{"compound": "amorphous InGaZnO4", "system": "In atom (bonded to 5 O; to 6 O without the defect; 2.56 Å from the defect) at an O vacancy holding one H (charge -1; as H on metal; the missing O was bonded to 3 In and 1 Ga; nearest metals In at 2.1 Å, In at 2.3 Å, Ga at 2.4 Å, In at 2.6 Å and Ga at 3.7 Å)", "method": "LAK on r2SCAN geometries", "remark": "such values missed their lab check, which had only other elements; a learned potential made the glass; metals trap two of the electrons, and in HSE06 such forms are almost never as stable as charge +1", "quadrupole coupling C_Q of ¹¹⁵In [MHz]": -290}